Computed values

Calculations on stepped Ru(10-15) with one Ru atom at a depth of 2.3 Å replaced by Zn with rev-vdW-DF2 (remark: this method missed its lab check on pure metals) yield an E_f(Zn_Ru) with respect to solid Zn and Ru of 0.27 eV and an energy change on moving the impurity to this site from an equivalent site 3.9 Å below the surface of -0.16 eV.